DFT results

[r²SCAN] Sc6Ru5Ag (Immm), (001) surface, 6.7 Å film: surface energy = 2.20 J/m^2
[r2SCAN+SOC] PtCaGe (P2₁/c), Al_{Ge} center, 12.5% Al (remark: doubtful: the average over energy may be far from the value at the Fermi level itself, and can even change the other way): DOS near E_F (about ±0.4 eV) = 0.266 states/eV per atom
[Stillinger-Weber (force field)] Zn₃Hg₂Se₅ (Imm2): average volume per atom = 24.8 Å3/atom
[r²SCAN] PdMoHf₄ (P4/mmm), Ta_{Hf} center (next to 9 Hf, 1 Mo and 4 Pd), 1 in 16: cell parameter a = 3.334 Å, unit cell dimension c = 10.30 Å, mean dopant–neighbour distance over the 14 closest atoms = 3.107 Å, relative change in volume per atom = -0.914 %
[DFT-LDA] CdI2-type SiS₂ (P3̄m1), Ir_{Si} center, 1 in 9 (remark: doubtful: it includes the strain energy of another functional's geometry): substitution energy = 0.42 eV
[RS-DDH] ZrMgNa₂Se₄ (P2/m), Mgᵢ[0] center, 32-atom cell: calculated largest gap near E_F = 1.212 eV, net μ_spin per cell = 0.000 μ_B, maximum atom-resolved spin moment = 0.000 μ_B
[r2SCAN+rVV10] Pd₃Ni₂CoTi₆ (Cmmm): average volume per atom = 14.1 Å3/atom
[r²SCAN] AgSn5 (Fmmm), neutral Sn vacancy (13-fold site), 24-atom cell, Ag-rich (remark: doubtful: it relaxed to a cell whose proportions differ from the given one's by over 8%): formation energy E_f = 0.45 eV
[GGA-PBEsol] AuPtCa₂N (P4/mmm), S_{N} center, 1 in 8: DOS near E_F (about ±0.4 eV) = 0.417 states/eV per atom
[HSE06+D3(BJ)] In₆TeS₂Se₃ (Cm), sheet, 1 layer (remark: doubtful: it includes the strain energy of another functional's geometry): E_f = -0.49 eV atom⁻¹
[r²SCAN] GaCd₂LiSe₄ (I4̄2m): c44 = 25.52 GPa, highest Γ-point phonon frequency of the simulation cell = 313.7 cm^-1, Voigt-Reuss-Hill Poisson ratio ν_VRH = 0.331, polycrystalline longitudinal sound velocity = 3.701 km s⁻¹, transverse elastic wave velocity in the polycrystal = 1.860 km s⁻¹, θ_D^el = 209.2 K
[GGA-PBEsol] Pd₅CoFe₆ (Immm): net magnetic moment μ = 1.68 μ_B/atom
[GGA-PBEsol] Ge₇S₃Se₄ (Cm), Hᵢ[0] center, 42-atom cell, from the pure elements: formation energy E_f = 1.29 eV
[r2SCAN+SOC] WMoPd4 (P4/mmm): DOS near E_F (about ±0.4 eV) = 0.718 states/eV per atom
[r2SCAN+SOC] In₄CuPd (I422), (100) face, 9.9 Å film (remark: doubtful): DOS near E_F (about ±0.2 eV) = 0.401 states/eV per atom
[BEEF-vdW] Ni₄PtCo₄ (I4/mmm): DOS near E_F (about ±0.4 eV) = 1.073 states/eV per atom, spin polarization P close to the Fermi level = -63.00 %, maximum atom-resolved spin moment = 1.715 μ_B
[r²SCAN] Ti₂CoGe₂ (P4/mbm), (100) face, 9.1 Å film: DOS near E_F (about ±0.2 eV) = 0.512 states/eV per atom
[BEEF-vdW] GdAu2Si2 (I4/mmm), (100) surface, 8.5 Å film: work function φ = 4.41 eV
[DFT-LDA] Hf₂Se₃ (C2/c), (010) face, 22.3 Å film (remark: doubtful: it includes the strain energy of another functional's geometry): surface energy = 0.81 J/m^2
[SevenNet-0 (machine-learned potential)] Al₄Cu₂Fe (R3̄m), (0001) face, 6.6 Å film: surface energy = 1.04 J/m^2
[GGA-PBEsol] D022 Al₃V: calculated bandgap energy = 0.00 eV
[SevenNet-0 (machine-learned potential)] NiThSi (I4₁md): E_f = -0.85 eV atom⁻¹
[HSE] Fe₃RuTa₂ (P6₃/mmc), (101̄0) face, 8.2 Å film: net magnetic moment μ = 1.39 μ_B/atom
[DFT-LDA] NiSi₂ (Fm3̄m), (311) face, 19.5 Å film: DOS near E_F (about ±0.2 eV) = 0.268 states/eV per atom